Computed values

When orthorhombic RbAuSe [Cmcm] (biaxially strained by +0.8% in the (100) plane) is calculated with PBEsol, the lowest optical-branch frequency at the BZ center (negative for an imaginary mode) is 10.23 1/cm, the average electronic part of the relative permittivity is 4.803 and the static refractive index n(0) averaged over directions is 2.192. We ran GFN1-xTB (tight binding) on monoclinic In4P3As [Cm] and found that its lowest optical-branch frequency at the BZ center (negative for an imaginary mode) is 32.76 1/cm. We ran PBE on Al2Ru [Fm-3m] and found that its lowest optical-branch frequency at the BZ center (negative for an imaginary mode) is 252.8 1/cm. When AuZn3 [Pm-3m] is calculated with PW91, the lowest optical-branch frequency at the BZ center (negative for an imaginary mode) is 98.74 1/cm. When CuAu-I ordered InGaAs2 ((001) in-plane biaxial strain of +1.5%, no out-of-plane cell relaxation) is calculated with PBE, the lowest optical-branch frequency at the BZ center (negative for an imaginary mode) is 62.31 1/cm. We ran rev-vdW-DF2 on monoclinic SiCl3 [C2/m] (under +4.5% shear between [010] and [100]) and found that its lowest optical-branch frequency at the BZ center (negative for an imaginary mode) is 27.70 1/cm. We ran SevenNet-0 (machine-learned potential) on Ni2GeSi [Pmn21] and found that its lowest optical-branch frequency at the BZ center (negative for an imaginary mode) is 91.68 1/cm. We ran GFN1-xTB (tight binding) on hexagonal W2MoSnS8 [P-6m2] (remark: doubtful: it relaxed to a cell whose proportions differ from the given one's by over 8%) and found that its lowest optical-branch frequency at the BZ center (negative for an imaginary mode) is 11.57 1/cm. When orthorhombic Al2ScTaO7 [Cmmm] is calculated with PBE, the lowest optical-branch frequency at the BZ center (negative for an imaginary mode) is -286.9 1/cm. We ran PBEsol on hexagonal close-packed palladium and found that its lowest optical-branch frequency at the BZ center (negative for an imaginary mode) is 71.73 1/cm. When rutile GeO2 [P42/mnm] (at 9 GPa) is calculated with PET-MAD-S 1.6 (machine-learned potential), the lowest optical-branch frequency at the BZ center (negative for an imaginary mode) is 155.0 1/cm. When 2H-germanium is calculated with revPBE, the lowest optical-branch frequency at the BZ center (negative for an imaginary mode) is 51.77 1/cm. We ran PBE on HfSiC2 [P-4m2] and found that its lowest optical-branch frequency at the BZ center (negative for an imaginary mode) is 213.9 1/cm. We ran PET-OMat-S (machine-learned potential) on a sheet of GeSe (+2% biaxial strain in its plane) (remark: doubtful: it relaxed to a cell whose proportions differ from the given one's by over 8%) and found that its lowest optical-branch frequency at the BZ center (negative for an imaginary mode) is 69.37 1/cm. When GaAlNP [P3m1] (-3% uniaxial strain along [11-20], other dimensions held) is calculated with PBEsol, the lowest optical-branch frequency at the BZ center (negative for an imaginary mode) is 106.1 1/cm. When 1T-NiTe2 [P-3m1] (+2% biaxial strain in the (0001) plane) is calculated with PBE+D3(BJ), the lowest optical-branch frequency at the BZ center (negative for an imaginary mode) is 73.07 1/cm.